First-principles data

Ba$_2$CuO$_3$ (space group Immm), neutral O vacancy (next to 2 Cu), relative to the pure elements, supercell of 30 atoms by MACE-MPA-0 (machine-learned potential) → E$_{form}$ 1.92 eV
SrHfCu$_{10}$ (space group P6/mmm), neutral Cu vacancy (site 2 of 3), relative to the pure elements, supercell of 36 atoms by DFT-PBEsol → E$_{form}$ 1.12 eV
Na3SbO3 (space group I-43m), neutral O vacancy, 28-atom cell, from the pure elements by DFT-PBEsol → E$_{form}$ 4.35 eV
ordered W$_{0.5}$Mo$_{0.5}$SeTe (space group P3m1), neutral antisite W on the Mo sublattice, relative to the pure elements, supercell of 24 atoms by r²SCAN+rVV10 (remark: doubtful: it includes the strain energy of another functional's geometry) → E$_{form}$ 0.56 eV